* Ba<sub>3</sub>Au<sub>2</sub> (space group R-3c, no. 167): DFT-r2SCAN shear elastic modulus 8.8 GPa, modulus of elasticity in tension 23.1 GPa, Poisson coefficient 0.32, crystallographic density D<sub>x</sub> 6.05 g/cm³, inverse volume compressibility 20.9 GPa, elastic anisotropy index Aᵁ 0.28
* Sr<sub>8</sub>Fe<sub>3</sub>N<sub>8</sub> (space group C2/m, no. 12): DFT-r2SCAN shear elastic modulus 36.4 GPa, modulus of elasticity in tension 92.4 GPa, Poisson coefficient 0.27, crystallographic density D<sub>x</sub> 4.56 g/cm³, inverse volume compressibility 65.0 GPa, elastic anisotropy index Aᵁ 0.18
* YSc2GaC (space group P4/mmm): DFT-r2SCAN shear elastic modulus 83.0 GPa, modulus of elasticity in tension 194 GPa, Poisson coefficient 0.17, crystallographic density D<sub>x</sub> 4.43 g/cm³, inverse volume compressibility 98.1 GPa, elastic anisotropy index Aᵁ 0.10
* Sc<sub>3</sub>CrMn<sub>8</sub> (space group P1, no. 1): DFT-r2SCAN shear elastic modulus 53.0 GPa, modulus of elasticity in tension 124 GPa, Poisson coefficient 0.17, crystallographic density D<sub>x</sub> 5.18 g/cm³, inverse volume compressibility 62.0 GPa, elastic anisotropy index Aᵁ 0.14
* Ti<sub>6</sub>Sn<sub>2</sub>P (space group P-62m, no. 189): DFT-r2SCAN shear elastic modulus 56.9 GPa, modulus of elasticity in tension 149 GPa, Poisson coefficient 0.31, crystallographic density D<sub>x</sub> 5.87 g/cm³, inverse volume compressibility 127 GPa, elastic anisotropy index Aᵁ 1.1
* Sr<sub>3</sub>MoO<sub>6</sub> (space group R-3, no. 148): DFT-r2SCAN shear elastic modulus 37.6 GPa, modulus of elasticity in tension 100 GPa, Poisson coefficient 0.34, crystallographic density D<sub>x</sub> 4.74 g/cm³, inverse volume compressibility 102 GPa, elastic anisotropy index Aᵁ 0.37
* Y2ZrCu6 (space group P6/mmm): DFT-r2SCAN shear elastic modulus 22.4 GPa, modulus of elasticity in tension 62.5 GPa, Poisson coefficient 0.39, crystallographic density D<sub>x</sub> 7.02 g/cm³, inverse volume compressibility 91.5 GPa, elastic anisotropy index Aᵁ 0.29
* Ca<sub>2</sub>Zn<sub>6</sub>Ge<sub>3</sub> (space group P-62m, no. 189): DFT-r2SCAN shear elastic modulus 43.5 GPa, modulus of elasticity in tension 108 GPa, Poisson coefficient 0.24, crystallographic density D<sub>x</sub> 5.59 g/cm³, inverse volume compressibility 67.8 GPa, elastic anisotropy index Aᵁ 0.32
* Sr<sub>3</sub>In<sub>3</sub>Al<sub>2</sub> (space group Cmcm, no. 63): DFT-r2SCAN shear elastic modulus 28.2 GPa, modulus of elasticity in tension 68.4 GPa, Poisson coefficient 0.21, crystallographic density D<sub>x</sub> 4.66 g/cm³, inverse volume compressibility 39.5 GPa, elastic anisotropy index Aᵁ 0.12
* Cs3Mo2Br9 (space group P63/mmc): r2SCAN+U+rVV10 shear elastic modulus 8.4 GPa, modulus of elasticity in tension 21.3 GPa, Poisson coefficient 0.27, crystallographic density D<sub>x</sub> 4.63 g/cm³, inverse volume compressibility 15.4 GPa, elastic anisotropy index Aᵁ 0.38
* Y8IrIn3 (space group P63mc): DFT-r2SCAN shear elastic modulus 31.9 GPa, modulus of elasticity in tension 80.6 GPa, Poisson coefficient 0.26, crystallographic density D<sub>x</sub> 6.19 g/cm³, inverse volume compressibility 55.2 GPa, elastic anisotropy index Aᵁ 0.34
* PdZrTe<sub>2</sub> (space group P3m1, no. 156): r2SCAN+rVV10 shear elastic modulus 15.3 GPa, modulus of elasticity in tension 40.6 GPa, Poisson coefficient 0.33, crystallographic density D<sub>x</sub> 6.71 g/cm³, inverse volume compressibility 30.6 GPa, elastic anisotropy index Aᵁ 2.7
* ordered GeTe<sub>0.2</sub>Se<sub>0.8</sub> (space group C2/m, no. 12): DFT-r2SCAN shear elastic modulus 44.1 GPa, modulus of elasticity in tension 103 GPa, Poisson coefficient 0.17, crystallographic density D<sub>x</sub> 5.78 g/cm³, inverse volume compressibility 52.2 GPa, elastic anisotropy index Aᵁ 0.93
* Bi<sub>2</sub>MgSe<sub>4</sub> (space group Fd-3m, no. 227): r2SCAN+rVV10 shear elastic modulus 15.3 GPa, modulus of elasticity in tension 41.9 GPa, Poisson coefficient 0.37, crystallographic density D<sub>x</sub> 6.14 g/cm³, inverse volume compressibility 53.9 GPa, elastic anisotropy index Aᵁ 0.52
* Dy<sub>2</sub>Ni<sub>2</sub>Sn (space group P4/mbm, no. 127): DFT-r2SCAN shear elastic modulus 38.1 GPa, modulus of elasticity in tension 101 GPa, Poisson coefficient 0.32, crystallographic density D<sub>x</sub> 9.58 g/cm³, inverse volume compressibility 94.7 GPa, elastic anisotropy index Aᵁ 0.43
* LaRhTe (space group P3m1): DFT-r2SCAN shear elastic modulus 14.5 GPa, modulus of elasticity in tension 41.4 GPa, Poisson coefficient 0.43, crystallographic density D<sub>x</sub> 8.31 g/cm³, inverse volume compressibility 89.3 GPa, elastic anisotropy index Aᵁ 27
* La<sub>3</sub>CS<sub>2</sub> (space group Fddd, no. 70): DFT-r2SCAN shear elastic modulus 49.7 GPa, modulus of elasticity in tension 125 GPa, Poisson coefficient 0.26, crystallographic density D<sub>x</sub> 5.62 g/cm³, inverse volume compressibility 87.3 GPa, elastic anisotropy index Aᵁ 0.60
* Mg<sub>2</sub>TiGa (space group P4/mmm, no. 123): DFT-r2SCAN shear elastic modulus 51.9 GPa, modulus of elasticity in tension 125 GPa, Poisson coefficient 0.20, crystallographic density D<sub>x</sub> 3.84 g/cm³, inverse volume compressibility 70.5 GPa, elastic anisotropy index Aᵁ 0.42
* LaAl (space group Pbcm, no. 57): DFT-r2SCAN shear elastic modulus 34.8 GPa, modulus of elasticity in tension 86.1 GPa, Poisson coefficient 0.24, crystallographic density D<sub>x</sub> 5.16 g/cm³, inverse volume compressibility 54.3 GPa, elastic anisotropy index Aᵁ 0.12; vs experiment: LaAl (Cmcm): density 5.145 g/cm³ (X-ray density)
* DyPdZn (space group P-62m, no. 189): DFT-r2SCAN shear elastic modulus 26.3 GPa, modulus of elasticity in tension 72.6 GPa, Poisson coefficient 0.38, crystallographic density D<sub>x</sub> 9.60 g/cm³, inverse volume compressibility 98.2 GPa, elastic anisotropy index Aᵁ 0.24
* Cs2Pt3US6 (space group Fmmm): r2SCAN+rVV10 shear elastic modulus 16.5 GPa, modulus of elasticity in tension 42.6 GPa, Poisson coefficient 0.29, crystallographic density D<sub>x</sub> 6.83 g/cm³, inverse volume compressibility 31.0 GPa, elastic anisotropy index Aᵁ 0.69
* Mg<sub>2</sub>Sb (space group I4/mmm, no. 139): DFT-r2SCAN shear elastic modulus 21.0 GPa, modulus of elasticity in tension 55.4 GPa, Poisson coefficient 0.32, crystallographic density D<sub>x</sub> 4.03 g/cm³, inverse volume compressibility 50.1 GPa, elastic anisotropy index Aᵁ 0.70
* Pd<sub>8</sub>InTe<sub>2</sub> (space group C2/m, no. 12): DFT-r2SCAN shear elastic modulus 30.9 GPa, modulus of elasticity in tension 85.2 GPa, Poisson coefficient 0.38, crystallographic density D<sub>x</sub> 10.8 g/cm³, inverse volume compressibility 109 GPa, elastic anisotropy index Aᵁ 1.2
* K<sub>3</sub>Al<sub>2</sub>As<sub>3</sub> (space group P2<sub>1</sub>/m, no. 11): r2SCAN+rVV10 shear elastic modulus 9.6 GPa, modulus of elasticity in tension 25.4 GPa, Poisson coefficient 0.32, crystallographic density D<sub>x</sub> 3.02 g/cm³, inverse volume compressibility 22.8 GPa, elastic anisotropy index Aᵁ 6.4